{"compound": "Ac2MgIn", "space_group": "Fm-3m", "system": "(331) surface", "method": "DFT (PBEsol)", "surface formation energy [J/m^2]": 0.83}
{"compound": "Ba3La4O9", "space_group": "R3, rhombohedral", "system": "(01-15) facet", "method": "DFT (r2SCAN)", "surface formation energy [J/m^2]": 0.76}
{"compound": "Lu3HfPt4Sn4", "space_group": "P-62m, hexagonal", "system": "(0001) facet", "method": "DFT (r2SCAN)", "surface formation energy [J/m^2]": 1.51}
{"compound": "Mg6Sn2Sb", "space_group": "P-3m1", "system": "(01-11) surface", "method": "DFT (r2SCAN)", "surface formation energy [J/m^2]": 0.52}
{"compound": "LiAl3Si6", "space_group": "Pmma", "system": "(001) surface", "method": "DFT (r2SCAN)", "surface formation energy [J/m^2]": 0.88}
{"compound": "Mg6Nb2Zn", "space_group": "P4/nmm, tetragonal", "system": "(0 0 1) facet", "method": "r²SCAN+rVV10", "surface formation energy [J/m^2]": 0.85}
{"compound": "BaSrY2Al2Ti2O12", "space_group": "Cm, monoclinic", "system": "(0 1 0) facet", "method": "DFT (r2SCAN)", "surface formation energy [J/m^2]": 1.99}
{"compound": "Fe2CoNi", "space_group": "P4/mmm, tetragonal", "system": "(1 0 2) facet", "method": "DFT (r2SCAN)", "surface formation energy [J/m^2]": 2.18}
{"compound": "Mg2ZnN2", "space_group": "P3m1, trigonal", "system": "(01-12) facet", "method": "DFT (r2SCAN)", "remark": "may be polar", "surface formation energy [J/m^2]": 1.37}
{"compound": "Mg2CdAs2", "space_group": "I41/acd, tetragonal", "system": "(1 1 0) facet", "method": "DFT (r2SCAN)", "surface formation energy [J/m^2]": 0.61}
{"compound": "β-NbON", "system": "(1 0 0) facet", "method": "DFT (r2SCAN)", "surface formation energy [J/m^2]": 1.31}
{"compound": "Sc4Zr3O12", "space_group": "P-1, triclinic", "system": "(1 1 1) facet", "method": "DFT (r2SCAN)", "surface formation energy [J/m^2]": 0.98}
{"compound": "Zn4In2As3I5", "space_group": "Amm2, orthorhombic", "system": "(0 1 0) facet", "method": "r²SCAN+rVV10", "surface formation energy [J/m^2]": 0.49}
{"compound": "Zn4BiSb7", "space_group": "P21, monoclinic", "system": "(1 3 0) facet", "method": "r²SCAN+rVV10", "remark": "may be polar", "surface formation energy [J/m^2]": 0.57}
{"compound": "La3PdGa3Si2", "space_group": "P-62m", "system": "(21-31) surface", "method": "DFT (r2SCAN)", "surface formation energy [J/m^2]": 1.17}
{"compound": "CaTiO3", "space_group": "R-3, rhombohedral", "system": "(2-1-13) facet", "method": "DFT (r2SCAN)", "surface formation energy [J/m^2]": 0.98}
{"compound": "W3Al", "space_group": "Fm-3m, cubic", "system": "(2 2 1) facet", "method": "DFT (r2SCAN)", "remark": "perhaps lowered by a distortion", "surface formation energy [J/m^2]": 2.82}
{"compound": "PbS2", "space_group": "C2/c", "system": "(111) surface", "method": "r²SCAN+rVV10", "surface formation energy [J/m^2]": 0.37}
{"compound": "BaMg2Bi2", "space_group": "Pnma", "system": "(001) surface", "method": "DFT (r2SCAN)", "surface formation energy [J/m^2]": 0.52}
{"compound": "MgZn4Se5", "space_group": "P3m1, trigonal", "system": "(11-21) facet", "method": "DFT (r2SCAN)", "surface formation energy [J/m^2]": 0.46}
{"compound": "Hf3Co2Cu2Sb4", "space_group": "P-4m2, tetragonal", "system": "(0 0 1) facet, spin-restricted", "method": "DFT (r2SCAN)", "remark": "may be polar", "surface formation energy [J/m^2]": 1.01}
{"compound": "NaSc2PS2", "space_group": "P-3m1, trigonal", "system": "(01-13) facet", "method": "r²SCAN+rVV10", "surface formation energy [J/m^2]": 0.77}
{"compound": "PaCoGe", "space_group": "P63mc, hexagonal", "system": "(10-13) facet, spin-restricted", "method": "DFT (r2SCAN)", "remark": "may be polar", "surface formation energy [J/m^2]": 1.69}
{"compound": "CsPrCoS3", "space_group": "Cmcm, orthorhombic", "system": "(1 3 0) facet", "method": "r²SCAN+rVV10", "surface formation energy [J/m^2]": 0.47}